1. PtTe5 (P2/m): r²SCAN lattice constant a 5.211 Å, lattice constant b 4.130 Å, lattice constant c 8.396 Å, density 7.657 g/cm³, mean distance to the nearest neighbour 2.776 Å, mean distance from Pt to its 6 nearest neighbours 2.727 Å
2. Sr4ZnCdBi4 (Cm): r²SCAN lattice constant a 18.05 Å, lattice constant b 4.830 Å, lattice constant c 8.013 Å, density 6.485 g/cm³, mean distance to the nearest neighbour 3.092 Å, β of the conventional cell 91.03 °
3. MgZn2O3 (Imm2): r²SCAN lattice constant a 3.234 Å, lattice constant b 9.673 Å, lattice constant c 4.540 Å, density 4.750 g/cm³, mean distance to the nearest neighbour 1.966 Å, shortest distance from Zn to another atom 1.977 Å
4. wurtzite MgSe (P63mc), +3.6% biaxial strain parallel to (11-20): r²SCAN lattice constant a 4.299 Å, lattice constant c 7.050 Å, density 3.147 g/cm³, mean distance to the nearest neighbour 2.593 Å, shortest distance from Se to its first shell of neighbours 2.593 Å, longest distance from Se to its first shell of neighbours 2.628 Å; vs expt.: unstrained MgSe (hexagonal, P63mc): a = 4.145, c = 6.723 Å; unstrained MgSe (rock salt, Fm-3m): density = 4.21 g/cm³
5. ScAl3N4 (Amm2), -1.6% [010] uniaxial strain: r²SCAN lattice constant a 3.169 Å, lattice constant b 6.287 Å, lattice constant c 9.112 Å, density 3.329 g/cm³, mean distance to the nearest neighbour 1.910 Å, shortest distance from Sc to its first shell of neighbours 2.022 Å
6. Ba2ZrTaO6 (P4/mmm): r²SCAN lattice constant a 5.869 Å, lattice constant c 4.147 Å, density 7.472 g/cm³, mean distance to the nearest neighbour 2.218 Å
7. A15 V3Sn: r²SCAN lattice constant a 4.935 Å, density 7.502 g/cm³, mean distance to the nearest neighbour 2.540 Å, shortest distance from Sn to its first shell of neighbours 2.759 Å, longest distance from Sn to its first shell of neighbours 2.759 Å; vs expt.: a = 4.94 Å (cubic)
8. Hg2Mg4SeTe5 (P3m1), +1.6% uniaxial strain along [11-20]: r²SCAN lattice constant a 4.548 Å, lattice constant c 22.15 Å, density 5.028 g/cm³, mean distance to the nearest neighbour 2.755 Å, shortest distance from Te to its first shell of neighbours 2.785 Å, longest distance from Te to its first shell of neighbours 2.846 Å